Simulation summary

surface step TaI_ads → Ta_ads + I_ads on Al3Ta(110) (Al-terminated) with 9.3 C per nm² preadsorbed, supercell area of 1.4 nm² by harmonic transition-state theory on optB88-vdW//rev-vdW-DF2 (remark: the same calculation in rev-vdW-DF2 missed its lab check on clean surfaces' barriers; the surface itself rearranges; the layer rearranges into a lower form than its reference; the layer has a lower arrangement that the search missed; counts from the reactant's rearranged layer; the search may have missed a lower arrangement of the layer; may include a further rebuilding of the surface) → decadic logarithm of the forward rate coefficient in s⁻¹ at 200 °C 5.7, decadic logarithm of the forward rate coefficient in s⁻¹ at 300 °C 6.9, decadic logarithm of the forward rate coefficient in s⁻¹ at 400 °C 7.7
O at an interstitial site in amorphous In-Ga-Zn oxide (In:Ga:Zn = 3:2:1 at. ratio) by hybrid DFT (HSE06) (remark: a learned potential made the glass; not checked against measurements, and a related check on crystals missed) → standard deviation over sites of the Fermi level at which charge states 0 and -2 have equal formation energy 0.20 eV, σ[ε(0/-2) − EV] over sites 0.20 eV
molybdenite (molybdenum disulfide) (P63/mmc, hexagonal), W(Mo)–N(S) pair, 2H structure with measured lattice constants, Cs-symmetric defect in charge state -1 by RPBE → bond length r(N–W) in the defect centre 2.014 angstrom
reaction CoCp(CO)2* → Co(cyclo[CCHCHCHCH])(CO)2* + H* on Co/Si-terminated CoSi2(110) by harmonic transition-state theory on RPBE//rev-vdW-DF2 (remark: it probably has a faster way to split) → decadic logarithm of the forward rate coefficient in s⁻¹ at 200 °C 4.2, decadic logarithm of the forward rate coefficient in s⁻¹ at 300 °C 5.9, decadic logarithm of the forward rate coefficient in s⁻¹ at 400 °C 7.0, log10 of the reverse rate constant in s⁻¹ at 300 °C, per site at unit coverages 2.8, reactive sticking coefficient at 300 °C (log10) -10.1
gallium nitride, Zn(Ga)–Mg(Ga) pair, charge -1, spin 1/2, about C1 symmetry, nucleus: Zn with 4 N at 1.99 to 2.06 Å, part of the defect, 2.06 Å from the atom with the most spin by DD-PBE0 on HSE06 geometries → ⁶⁷Zn quadrupolar coupling constant CQ 27.4 MHz, local spin population from Voronoi analysis 0.044 electrons
regular Si-Si bond with added F near the interface of SiO2 on relaxed Si0.5Ge0.5(001), Si0.5Ge0.5 side of interface 2, d = 0.7 Å by hybrid DFT (HSE06) (remark: one site in one model; the passivant doesn't stay bonded at the defect; not checked against measurements) → energy change upon passivation, with atoms supplied by or released as F2 molecules and the Fermi energy at the center of the Si0.5Ge0.5 bandgap (negative when exothermic) -2.86 eV, passivation energy using HF, liberating 1/2 H2, negative when exothermic, with EF at gap centre of Si0.5Ge0.5 0.04 eV
cubic IrAl (Pm-3m, cubic), silicon atoms randomly occupying aluminum lattice sites, c = 6.1/100 per lattice site, or 12% relative to Al sites only by DFT-PBEsol (remark: a cell changed shape, which a film might not allow) → typical nearest-neighbor distance d(Si–Si) 3.44 angstrom, typical nearest-neighbor distance from Si to Al 2.91 angstrom, typical nearest-neighbor distance from Si to Ir 2.51 angstrom, typical nearest-neighbor distance d(Al–Al) 2.87 angstrom, typical nearest-neighbor distance from Al to Ir 2.58 angstrom, typical nearest-neighbor distance d(Ir–Ir) 2.88 angstrom
monoclinic hafnium oxide, Lu(Hf)–F(O) pair, charge +1, spin 1/2, on the O site with 3 Hf at a mean 2.08 Å, about C1 symmetry, nucleus: Hf with 7 O at 2.04 to 2.26 Å, 3.51 Å from the atom with the most spin by hybrid DFT (HSE06) → local spin population from Voronoi analysis -0.003 electrons, d contribution to the site's PAW-sphere spin magnetisation -0.003 electrons
reaction Si(CH3)2(N(CH3)2)* → Si(CH3)(N(CH3)2)* + CH3* on W(110) by RPBE//rev-vdW-DF2 → barrier height from the adsorbed reactant to the transition state 0.61 eV
dissociation of adsorbed CCCH2CH2CH(O)CO into adsorbed CCCH2CH2CH(C)O and O on Ir(100) by RPBE//rev-vdW-DF2 (remark: not checked against measurements) → energy of reaction with all species adsorbed separately 0.17 eV
bare (100) face of Si with tilted dimers in p(2×2) periodicity, one impact of a neutral 25 eV Ar atom, tilted 75° from normal incidence, impact parameter 0.90 Å relative to the outermost Si and 1.96 Å relative to Si 0.7 Å under the top, 0 K, depth referenced to the highest host atom (negative above) by r2SCAN molecular dynamics (remark: one trajectory, not a mean) → projectile kinetic energy Ek at time 152.1 fs 19.94 eV
rutile titanium dioxide (P42/mnm, tetragonal), Tc(Ti), charge 0, spin 3/2, about D2h symmetry, nucleus: Ti with 6 O at 1.93 to 2.00 Å, 3.57 Å from the atom with the most spin, mean of 4 alike by PBEsol on HSE06 geometries → local spin population from Voronoi analysis 0.026 electrons